Calculated properties

| Crystal | Symmetry | Functional | Result |
|---|---|---|---|
| Mg2Ni3Si | No. 194 | DFT-r2SCAN | Ni 3d contribution to N(EF) in states per eV per Ni atom 0.48; Si 3p contribution to N(EF) in states per eV per Si atom 0.43 |
| TlSr2MnO5 | No. 123 | r2SCAN+U | magnetization M 0.0 μB/atom |
| Sr4SbPBr2 | No. 10 | r2SCAN+rVV10 | energy offset between the first and second valence bands 0.22 eV |
| ScRh4Sn2 | No. 166 | DFT-r2SCAN | 400–700 nm absorption cross section per volume of a sphere in water in the small-particle limit 15 μm²/μm³; 700–1350 nm absorption cross section per volume of a sphere in water in the small-particle limit 5.2 μm²/μm³ |
| SrLaAgTe2S | Cmcm | r2SCAN+rVV10 | formation energy per atom -1.6 eV/atom |
| Na3NbS4 | No. 43 | DFT-r2SCAN | electron DOS mass mde 1.5 m₀; effective conduction band density of states (300 K) 4.6e+19 cm⁻³; ΔE to next CB 0.04 eV; mh* 12 m₀; hole DOS effective mass 7.2 m₀; effective density of states for holes at T = 300 K 4.9e+20 cm⁻³ |
| Cs2SrCuCl6 | No. 139 | r2SCAN+rVV10 | formation energy per atom -2.1 eV/atom |
| Tl3(SeO4)2 | R-3m | r2SCAN+rVV10 | unscreened Drude ħω_p 1.53 eV; minimum Drude plasma frequency over polarization directions 0.25 eV; energy of the lowest plasmon mode 0.88 eV; threshold photon energy ħω_ib for interband absorption 2.21 eV; width Δ(ħω) of the transparency band above the plasmon 1.33 eV; solar absorptance of an opaque sample 84 % |
| CuSb2Xe4F20 | No. 82 | r2SCAN+U+rVV10 | magnetization M 0.0 μB/atom |
| RbFeNbS3 | No. 11 | DFT-r2SCAN | theoretical band gap Eg 0.2 eV |
| K4PaTa3O12 | Im-3m | DFT-r2SCAN | E above hull 33 meV per atom; cohesive energy 6.39 eV/atom; density ρ 6.83 g/cm3; formation energy per atom including spin-orbit coupling -3.008 eV/atom |
| Ba6Rh2As | No. 12 | r2SCAN+rVV10 | avg. Bader vol. (Ba) 33.1 Å^3; avg. Bader vol. (Rh) 44.9 Å^3; avg. Bader vol. (As) 45.1 Å^3 |
| Hf2BBi | P63/mmc | DFT-r2SCAN | density of states at the Fermi energy including spin-orbit interaction 0.47 per eV per atom |
| SrScPt2Al | No. 119 | DFT-r2SCAN | 400–700 nm absorption cross section per volume of a sphere in water in the small-particle limit 21 μm²/μm³; 700–1350 nm absorption cross section per volume of a sphere in water in the small-particle limit 8.0 μm²/μm³ |
| CuCo2S4 | Fd-3m | DFT-r2SCAN | B0 124 GPa |
| Y2Rh3Ga5 | Ibam | DFT-r2SCAN | CIELAB lightness L* 75; CIELAB a* 1; b* value 7; chroma C* 7 |
| CaOBr2 | Cm | r2SCAN with spin–orbit coupling | VB spin splitting 6 meV; spin-splitting parameter α of the valence band 0.14 eV Å; spin splitting of the conduction band 4 meV; CB spin-splitting coefficient α 0.06 eV Å |
| SrLaMg2Ru | P4/mmm | DFT-r2SCAN | B0 42 GPa |
| La3GaN | Cmcm | r2SCAN+rVV10 | avg. Bader vol. (La) 25.9 Å^3; avg. Bader vol. (Ga) 34.3 Å^3; avg. Bader vol. (N) 15.6 Å^3 |
| Ti3Ir2Zn3 | P-62m | DFT-r2SCAN | average Ti Bader charge 1.44 e; average Ir Bader charge -1.79 e; average Zn Bader charge -0.25 e |
| Na3SiH7 | No. 12 | DFT-r2SCAN | electron DOS mass mde 0.49 m₀; effective conduction band density of states (300 K) 8.7e+18 cm⁻³; ΔE to next CB 1.98 eV; mh* 1.6 m₀; hole DOS effective mass 1.6 m₀; effective density of states for holes at T = 300 K 5e+19 cm⁻³ |
| PdTcBr6 | No. 12 | r2SCAN+rVV10 | E(VB) − E(VB−1) in the spin channel of the valence-band maximum 0.16 eV |
| Mn2VO5 | C2/c | r2SCAN+U | electron effective mass at 3° from the normal to the ab plane 0.65 m₀; electron effective mass at 3° from the a axis 1.5 m₀; effective mass of electrons along the crystallographic b axis 2.0 m₀ |
| YCu2 | P6/mmm | DFT-r2SCAN | real part ε1 of the complex permittivity for 633 nm light -14; imaginary part of the dielectric function at 633 nm 8.1 |